First-principles data

Sc2Ni2Pb (P4/mbm) by r²SCAN → compression modulus 103 GPa
LuIr3B (Pm-3m, No. 221) by r²SCAN → compression modulus 248 GPa
Na3BeICl4 (P4/nmm, No. 129) by PBE → compression modulus 19 GPa
YPtHg (P-62m, No. 189) by r²SCAN → compression modulus 110 GPa
rock-salt lanthanum monosulfide by r²SCAN → compression modulus 85 GPa [measured: bulk modulus = 83 GPa (fcc)]
TaRu3Si (Cmcm, No. 63) by PBE → compression modulus 245 GPa
LuIr2Be3 (P6/mmm, No. 191) by r²SCAN → compression modulus 163 GPa
CeAuSn (P63mc) by r²SCAN → compression modulus 77 GPa
AuInSn (F-43m, No. 216) by r²SCAN → compression modulus 73 GPa
PbGa2O4 (Ama2) by r2SCAN+rVV10 → compression modulus 76 GPa
Cu2BrCl (P4/nmm, No. 129) by r2SCAN+rVV10 → compression modulus 26 GPa
KNa3U4O12 (Im-3, No. 204) by r2SCAN+U → compression modulus 106 GPa
C14 ScFe2 (P63/mmc, No. 194) by r²SCAN → compression modulus 113 GPa
Ti2ReIr (Fm-3m, No. 225) by r²SCAN → compression modulus 251 GPa
LuBi2O4Br (P4/mmm) by r2SCAN+rVV10 → compression modulus 82 GPa
YPd2Si (Pnma, No. 62) by r²SCAN → compression modulus 136 GPa